MnHfO3 [R-3], constrained to the MnPtO3 lattice by DFT-r2SCAN -> theoretical band gap 2.92 eV
SrCu2O3 [Cmmm], pressurized to 15 GPa by DFT-HSE06 -> theoretical band gap 0.00 eV
CsNa2I3 [P-3m1] by DFT-PBEsol -> theoretical band gap 3.42 eV
V2Cu3 [I4/mmm], constrained to the V2Co3 lattice by PBEsol+SOC -> theoretical band gap 0.00 eV
SOCl2 [P21/m] by HSE06+D3(BJ) -> theoretical band gap 4.77 eV
GeAs4STe6 [P-3m1] by r²SCAN+rVV10 -> theoretical band gap 0.42 eV
ScInGaN3 [P3m1] by DFT (LDA) -> theoretical band gap 1.43 eV
MgZnO2 [P-4m2], -4.5% biaxial strain in the (001) plane, other dimensions held by DFT-r2SCAN -> theoretical band gap 2.40 eV; vs expt.: Mg0.5Zn0.5O (alloy): band gap = 4.5 eV (film, metastable solid solution)
K2LiAs [R3m], constrained to the K2LiP lattice by HSEsol -> theoretical band gap 0.75 eV
ScTl2InCl6 [R3], ε_[1-100] = -3%, uniaxial by DFT (LDA) -> theoretical band gap 2.47 eV
Zr2N [R-3m] by HISS -> theoretical band gap 0.00 eV
Ti2In [P63/mmc] by DFT-r2SCAN -> theoretical band gap 0.00 eV
AlIn3S2Se4 [Cm] by DFT-PBEsol -> theoretical band gap 1.35 eV
ordered Sn0.2Si0.4Ge0.4 [Cm], pressurized to 0.5 GPa by DFT-HSE06 -> theoretical band gap 0.79 eV
AgCu [Pm-3m] by DFT-PBEsol -> theoretical band gap 0.00 eV
Sn2Ge2Se3Te [Pm], ε_[010] = +4.5%, uniaxial by DFT-HSE06 -> theoretical band gap 1.00 eV
HfWSi [Ima2] by DFT-HSE06 -> theoretical band gap 0.00 eV
TiTaMo6 [Amm2] by DFT-HSE06 -> theoretical band gap 0.00 eV
AlGaSe5 [I-4] by HSE12s -> theoretical band gap 2.40 eV
Al2Cl2I3Br [P1] by HSE06+D3(BJ) -> theoretical band gap 3.66 eV
MnP-type PtSi, ε_[001] = +1%, uniaxial by DFT-HSE06 -> theoretical band gap 0.00 eV; vs expt.: unstrained PtSi (B31, Pnma): band gap = 0 eV (a metal, no gap)
W3TiC4 [Pmm2] by DFT-r2SCAN -> theoretical band gap 0.00 eV
Ba2GaNbO6 [Fm-3m] by DSH -> theoretical band gap 5.76 eV
Ir2In2B [Immm], pressurized to 3 GPa by DFT-HSE06 -> theoretical band gap 0.00 eV